DFT results

Ga₂MgTe₄ (I4̄), wavelength: 430, thickness: 400, diameter: 20, bias: 0.8, gap: HSE06, bands: semilocal by a photodiode's simulation (drift-diffusion, with HSE06's gap and AMSET on r2SCAN's bands) → photodetector bandwidth 27.85 GHz, photodiode quantum efficiency (QE) at 430 nm 100 %, bandwidth-efficiency product (BEP) 27.85 GHz, photodiode saturation current density 3598.5 A/cm²
LiAgAl2Te4 (I-4) by DFT (r2SCAN) → formation energy per atom -0.65 eV atom⁻¹
Al₂As₄Zn₃ (Amm2) by hybrid DFT (HSE06) → theoretical density 4.73 g/cc
C₄Cr₃Tc₂ (R3m) by a learned potential, Reuss's bound at 300 K, on a structure that the potential relaxed and DFT didn't → Reuss bulk modulus at room temperature from a machine-learning interatomic potential 318.8 GPa
CdNa₄P₂ (Cc) by r2SCAN+rVV10 → theoretical density 3.02 g/cc, energy above the lowest-energy combination of other phases 16 meV per atom, crystal binding energy relative to isolated atoms 2.29 eV atom⁻¹
AuInSiTe4 (P222) by DFT (r2SCAN) → theoretical density 6.16 g/cc, energy above the lowest-energy combination of other phases 59 meV per atom, crystal binding energy relative to isolated atoms 2.98 eV atom⁻¹
Mg4Sb2Te (R-3m), temperature: 300, bands: hse06, carriers: electrons, doping: 19 by r2SCAN's bands fitted to HSE06's (with spin-orbit coupling) → Eg of the adopted band structure in HSE06 with spin-orbit interaction 0.53 eV
K₂Se₃ (Cmc2₁) by r2SCAN+rVV10 → computed Kane parameter Ep for the transition across the lowest direct bandgap 0.29 eV